DFT results

Formula; Case; Theory; O-O distance at the transition state, a bond that the reaction breaks [angstrom]; Minimum possible magnitude of the TS imaginary frequency [1/cm]
dimer-reconstructed Si(100)-(2×1) surface with each dimer atom capped by one H; etch step H2O2(g) → H2O (near the surface, with no covalent bond to it) + O (on the site's own Si and its neighbour Si), with the surface's Si-Si parted (the first reaction of H2O2 near the Si-H end group's bond of (*Si)2(*SiH)SiH), in-plane supercell area: 1.18 nm2; r2SCAN+rVV10; 1.75; 417